First-principles data

compound, system, theory, result
transition state for the gas-phase protolysis reaction Hf(NH2)Cl3 + NH3 → Hf(NH2)2Cl2 + HCl, singlet reaction channel, ωB97X-D3(BJ), H-Cl distance (forming bond) 1.29 Å; H-Cl Mayer bond order (forming bond) 0.95
transition state for the gas-phase protolysis reaction W(CH3O)Cl5 + CH3OH → W(CH3O)2Cl4 + HCl, singlet reaction channel, ωB97X-V, H-Cl distance (forming bond) 1.70 Å; H-Cl Mayer bond order (forming bond) 0.36
encounter complex in the gas-phase protolytic reaction of Ti(NH2)Cl3 with NH3 yielding Ti(NH2)2Cl2 and HCl, spin singlet, ωB97X-D3(BJ), H-Cl distance (bond that the reaction forms) 2.98 Å; H-Cl Mayer bond order (bond that the reaction forms) 0.00
the transition state of the gas-phase addition Mo((CH3)3CN)2Cl2 + HCl → Mo((CH3)3CNH)((CH3)3CN)Cl3, singlet path, ωB97X-D3(BJ), H-Cl distance (breaking bond) 1.49 Å; H-Cl Mayer bond order (breaking bond) 0.60; Mo-Cl distance (forming bond) 2.91 Å; Mo-Cl Mayer bond order (forming bond) 0.40; H-N distance (forming bond) 1.38 Å; H-N Mayer bond order (forming bond) 0.26